formula  space group  functional  magnetization M [μ_B/atom]
Ca2IrH4  I4/mmm  DFT-PBEsol  0.00
La2NiGeP  P63/mmc  DFT-PBEsol  0.00
KNaSn2Br6  R3  r2SCAN+rVV10  0.00
LiPdH  P4/mmm  DFT-PBEsol  0.00
MgTa2C3  Immm  DFT-r2SCAN  0.00
Li4WO5  P-1  DFT-r2SCAN  0.00
LiNi2FeO4  I4/mmm  r2SCAN+U  0.00
RbCd(NO2)3  R3  DFT-r2SCAN  0.00
W2MoTe2Se4  Amm2  r2SCAN+D4  0.00
NaAl2Ge  Cmcm  DFT-r2SCAN  0.00
Pd6Tl2B  Fm-3m  DFT-PBEsol  0.00
ScSI  Pmmn  vdW-DF-cx  0.00
B2 SrCd  -  DFT-r2SCAN  0.00
CaHgPb6  Fm-3m  DFT-r2SCAN  0.00
Ca3PdPt2Cd3  P-62m  DFT-r2SCAN  0.00
AuGaGeSe4  I-4  r2SCAN+rVV10  0.00
RbIn4Bi3  P4/mmm  r2SCAN+rVV10  0.00
Ca2PtCuP2  P-6m2  r2SCAN+rVV10  0.00
YPd2Be3  Cmmm  DFT-r2SCAN  0.00
ScPdAs  F-43m  r2SCAN+rVV10  0.00
WO2I2  Imm2  HSE06+D3  0.00
RbSnCl3  Cmcm  r2SCAN+rVV10  0.00
RaAuSi  P-6m2  DFT-r2SCAN  0.00
GaAlN2  Pmc21  DFT-HSE06  0.00